First-principles data

Si (silicon), selenium–vacancy pair (Se_Si–v_Si), charge -1, spin 1/2, about Cs symmetry, nucleus: Si with 4 Si at 2.36 Å, 4.08 Å from the atom with the most spin, mean of 2 alike by DD-PBE0 on HSE06 geometries (remark: sensitive to the k-mesh; the isotropic part lacks core polarization) -> ²⁹Si a_iso -15.9 MHz, ²⁹Si dipolar hyperfine coupling T (A∥ = a_iso + 2T) -2.01 MHz